Compound, Space group, System, Theory, Remark, Highest zone-center phonon frequency [cm⁻¹]
Sc7YSr4O16, Pm, at 2 GPa, r2SCAN meta-GGA, without LO-TO splitting, 662
PdLi2F3Cl, Amm2, -, DFT (PBEsol), without LO-TO splitting, 515
In4Cu2SbPSe4, C222, -, PET-OMat-S (machine-learned potential), without LO-TO splitting, 293
AgInSn2, P4/mmm, -, PET-OMat-S (machine-learned potential), without LO-TO splitting, 111